First-principles data

| crystal | functional | remark | shortest distance to an Si atom at the transition state of the lowest-barrier hop [Å] | height above the topmost atom of the clean surface at the saddle point of the lowest-barrier hop [Å] | Bader charge in the transition state (TS) of the easiest hop [e] | absolute Hirshfeld spin moment of the adatom at the saddle point of the easiest hop [μ_B] |
|---|---|---|---|---|---|---|
| adsorbed Ag monomer on Si(100)-(2×1) with one H at each end of every surface dimer | r2SCAN+rVV10 | - | 2.63 | -0.88 | 0.02 | 0.38 |
| lone Ir adatom on the bare (010) face of NiSi (space group No. 62 in the Pnma setting, b shortest) | r2SCAN+rVV10 | probably depends on the cell's size; the thin slab distorts; the surface is metastable, as it has a lower form | 2.19 | 1.40 | -1.43 | 0.00 |